First-principles data

According to HSE, the Re_Pt defect (10-fold site) in Pt₃Ge₂ (platinum germanide) (#63) (Re doping level: 8.33%) has a density of states within about 0.4 eV of the Fermi energy of 0.304 states/eV per atom. At the GGA-PBEsol level, the Ga_Sn defect in inverse Heusler Mn₂RuSn (#216) (1/8 substitution) (remark: doubtful) shows a density of states within about 0.4 eV of the Fermi energy of 0.683 states/eV per atom, a spin polarization near the Fermi level of 56.45 %, a total magnetization of the cell of 15.05 μ_B and a highest spin magnetic moment among all atomic sites of 3.275 μ_B.